diamond cubic silicon, titanium at an interstitial site, charge +2, spin 1, about C3v symmetry, nucleus: Ti with 10 Si at 2.48 to 2.81 Å, part of the defect and with the most spin by r²SCAN on HSE06 geometries (remark: not checked against measurements; rough, as it's sensitive to the k-mesh) -> quadrupole coupling eQVzz/h of ⁴⁷Ti 9.57 MHz
anatase (titanium dioxide), iron at the titanium position, charge -1, spin 5/2, about D2d symmetry, nucleus: Ti with 6 O at 1.87 to 1.99 Å, 3.75 Å from the atom with the most spin, mean of 4 alike by HSE06 (remark: not checked against measurements) -> quadrupole coupling eQVzz/h of ⁴⁷Ti -12.7 MHz, field-gradient asymmetry η 0.46
4H-silicon carbide, titanium at the silicon position next to a silicon vacancy, 4H polytype, charge -3, spin 1/2, on the hexagonal site of Si and the quasi-cubic site of Si, about C1 symmetry, nucleus: Ti with 4 C at 1.85 to 2.19 Å, part of the defect, 4.32 Å from the atom with the most spin by r²SCAN on HSE06 geometries (remark: not checked against measurements) -> quadrupole coupling eQVzz/h of ⁴⁷Ti -47.8 MHz
monoclinic hafnium oxide (P2_1/c), titanium at an interstitial site, charge -1, spin 1/2, about C1 symmetry, nucleus: Ti with 6 O at 2.05 to 2.64 Å and 3 Hf at 2.51 to 2.79 Å, part of the defect and with the most spin by PBEsol on HSE06 geometries (remark: not checked against measurements) -> quadrupole coupling eQVzz/h of ⁴⁷Ti 56.9 MHz
beta-Si3N4 (P63/m), interstitial Ti, charge 0, spin 1, about Ci symmetry, nucleus: Ti with 6 N at 2.44 to 2.46 Å and 6 Si at 2.71 to 2.81 Å, part of the defect and with the most spin by HSE06 (remark: not checked against measurements; this charge is never the stable one) -> quadrupole coupling eQVzz/h of ⁴⁷Ti 24.8 MHz, field-gradient asymmetry η 0.48